{"compound": "zinc-blende CdSe", "space_group": "F-43m", "method": "r²SCAN+rVV10", "lattice thermal conductivity along the most conductive direction at 300 K (BTE, r2SCAN) [W/m-K]": 7.09}
{"compound": "rhombohedral TbLa₃O₆", "space_group": "R3̄", "method": "r2SCAN meta-GGA", "K0 [GPa]": 125}